First-principles data

## KMgNiO₆I(112̄0) surface (space group P312), slab thickness = 5.2 Å
DFT-r2SCAN results
net magnetization: 0.20 Bohr magnetons per atom

## SrCaCrReO6 (space group F-43m)
SCAN results
remark: doubtful
net magnetization: 0.10 Bohr magnetons per atom

## TiAl₃O₆ (space group R3)
DFT-PBE results
net magnetization: 0.10 Bohr magnetons per atom

## RuCoSi2 (space group P21), (001) surface, 13.7 Å film
DFT-PBE results
net magnetization: 0.07 Bohr magnetons per atom

## MnPd₂Li(110) surface (space group Fm3̄m), slab thickness = 6.4 Å
DFT-r2SCAN results
net magnetization: 1.16 Bohr magnetons per atom

## Fe₂PtPd(110) surface (space group Pmmm), slab thickness = 4.3 Å
vdW-DF results
net magnetization: 1.71 Bohr magnetons per atom

## face-centered cubic nickel(111) surface, slab thickness = 6.0 Å
DFT-PBE results
net magnetization: 0.65 Bohr magnetons per atom

## NiFe(101̄0) surface (space group R3̄m), slab thickness = 5.8 Å
DFT (LDA) results
net magnetization: 1.74 Bohr magnetons per atom